Calculated properties

Compound; Space group; Method; Bulk modulus [GPa]
monoclinic Zn₃CdS₃Te; Cm; Stillinger-Weber (force field); 81